{"formula": "BCoNY", "sg": "P4/nmm", "xc": "DFT (PBEsol)", "min. optical phonon freq. at Γ (imag. as negative) [1/cm]": 149.0, "phonon resistivity ρph perpendicular to c at T = 300 K [μΩ cm]": 12.87, "phonon-induced electrical resistivity in the c direction at 300 K [μΩ cm]": 14.90, "dimensionless electron–phonon coupling λel-ph": 0.115, "electron mean free path (EMFP) at 300 K [nm]": 21.87}
{"formula": "AsLiSr", "sg": "P-6m2", "xc": "PBEsol+D3", "min. optical phonon freq. at Γ (imag. as negative) [1/cm]": 95.21}
{"formula": "Ca3CoC4", "sg": "C2/m", "case": "-1% biaxial strain in the (100) plane", "xc": "PET-OMat-S (machine-learned potential)", "remark": "doubtful: it relaxed to a cell whose proportions differ from the given one's by over 8%", "min. optical phonon freq. at Γ (imag. as negative) [1/cm]": 99.94}
{"formula": "AsIn7N2P4", "sg": "R3m", "case": "-0.75% uniaxial strain along [11-20]", "xc": "DFT (r2SCAN)", "min. optical phonon freq. at Γ (imag. as negative) [1/cm]": 28.85}
{"formula": "KSbTe2", "sg": "C2/c", "xc": "DFT (r2SCAN)", "min. optical phonon freq. at Γ (imag. as negative) [1/cm]": 28.24, "mean phonon thermal conductivity κph at a temperature of 300 K [W/(m·K)]": 0.604, "lattice thermal conductivity (κxx + κyy + κzz)/3 at 300 K with one isotope per element [W/(m·K)]": 0.606}
{"formula": "BaIn2O4", "sg": "I41/amd", "xc": "HISS+SOC", "min. optical phonon freq. at Γ (imag. as negative) [1/cm]": 106.9}
{"formula": "BaCu2MgP2", "sg": "P-3m1", "case": "-0.5% biaxial strain in the (11-20) plane", "xc": "PET-MAD-S 1.6 (machine-learned potential)", "min. optical phonon freq. at Γ (imag. as negative) [1/cm]": 88.99}
{"formula": "Hg3MgS4", "sg": "P-43m", "xc": "PET-MAD-S 1.6 (machine-learned potential)", "min. optical phonon freq. at Γ (imag. as negative) [1/cm]": 16.31}
{"formula": "NaFeI4", "sg": "I-4", "xc": "MACE-MPA-0 (machine-learned potential)", "remark": "not the ground state; doubtful: it relaxed to a cell whose proportions differ from the given one's by over 8%", "min. optical phonon freq. at Γ (imag. as negative) [1/cm]": 23.19}
{"formula": "ZnTe", "sg": "P6422", "case": "+2.4% biaxial strain in the (11-20) plane, other dimensions held", "xc": "WC", "min. optical phonon freq. at Γ (imag. as negative) [1/cm]": 36.57}
{"formula": "S5Sr6Te", "sg": "C2/m", "xc": "DFT (PBEsol)", "min. optical phonon freq. at Γ (imag. as negative) [1/cm]": 79.42, "direction-averaged optical dielectric constant": 5.127, "isotropically averaged refractive index n(λ → ∞)": 2.264}
{"formula": "Zn3PdAg", "sg": "C2/c", "xc": "DFT (PBEsol)", "min. optical phonon freq. at Γ (imag. as negative) [1/cm]": 48.05}
{"formula": "PtTa5", "sg": "C2/m", "case": "+1.5% biaxial strain in the (100) plane", "xc": "DFT (PBEsol)", "min. optical phonon freq. at Γ (imag. as negative) [1/cm]": 98.72}
{"formula": "AgS2Y", "sg": "P212121", "xc": "PET-OMat-S (machine-learned potential)", "min. optical phonon freq. at Γ (imag. as negative) [1/cm]": 31.38}
{"formula": "Al2As4In3Sb", "sg": "Imm2", "xc": "PET-OMat-S (machine-learned potential)", "min. optical phonon freq. at Γ (imag. as negative) [1/cm]": 41.44}
{"formula": "AsNiSc2", "sg": "Amm2", "case": "-2% biaxial strain in the (001) plane", "xc": "DFT (r2SCAN)", "min. optical phonon freq. at Γ (imag. as negative) [1/cm]": 138.5}